Computed values

1. hydroxylated anatase TiO2(001), with 4.7 terminal OH per nm², F atom (bonded to Xe, and to Ti of the surface) of intact adsorbed XeF2, coverage 0.78 per nm²: r2SCAN+rVV10 (remark: the real surface's full reconstruction is left out; at best metastable, as a reacted form is lower) F-Xe bond distance 2.02 angstrom, adsorbate–surface F–Ti bond length 2.48 angstrom, z coordinate relative to the highest non-hydrogen atom of the slab without adsorbate 0.7 angstrom